DFT results

orthorhombic F₂NP (Cmc2₁, No. 36), fluorine-on-nitrogen antisite (FN) by HSE06 → (+/0) thermodynamic transition level above the valence band edge 1.47 eV, (+/0) thermodynamic transition level below the conduction band edge 6.19 eV